Calculated properties

B3LYP-D4/C-PCM with no outer waters run on aqueous-phase [MoO₂(C₂H₃O₃)(OH)(H₂O)], distorted octahedral, singlet, ligand bound by 1 alcohol OH and 1 carboxyl O, protonated at coordinated alcohol O; ligand, in any protonation state: glycolate finished: Mo–O_carboxyl bond distance = 2.030 Å, bond length from Mo to the ligand's alcohol OH = 2.309 Å, Mo–oxo bond length = 1.701 Å, Mo–O(hydroxo) bond length = 1.901 Å, r(Mo–O_water) = 2.391 Å